DFT results

## C<sub>18</sub>H<sub>15</sub>ClN<sub>2</sub> (P-1, no. 2)
r²SCAN+rVV10 results
electron mass (at 12° from [11−1]): 4.0 m_e
electron mass (at 17° from the normal to the bc plane): 38 m_e

## DyCuW<sub>2</sub>O<sub>8</sub> (P-1, no. 2)
r²SCAN shifted to the HSE06 gap results
refractive index at 589 nm (at 8° from c): 2.14
refractive index at 589 nm (nearly perpendicular to the bc plane): 2.42
refractive index at 589 nm (at 28° from b): 2.57

## Sc<sub>6</sub>NiAl<sub>2</sub> (P-62m, no. 189)
r2SCAN results
width of hyperbolic range: 0.00 eV
mean interband ε2 from 800 to 2500 nm: 29

## Fe<sub>3</sub>Ni<sub>4</sub> (I4/mmm, no. 139)
r2SCAN results
log moment slope with log volume: 0.60
hydrostatic bulk modulus: 193 GPa